YAuIn (P31m), neutral Au vacancy (next to 6 In and 3 Y), 27-atom cell, from the pure elements; HSE06 (remark: doubtful: it includes the strain energy of another functional's geometry); ΔEf 1.70 eV